Re4S3Se4Te (Cm, monoclinic) | r2SCAN+D3(BJ) | volume per atom 19.9 Å³ per atom
WMoSe3Te, sheet | LDA | computed band gap E$_g$ 1.27 eV
GaPbTe (R-3m) | LDA (remark: without LO-TO splitting) | ω$_{max}$(Γ) 219 1/cm
Pt$_3$RhAl$_4$ (R3, rhombohedral) | GGA-PBE | enthalpy of formation -0.99 eV/atom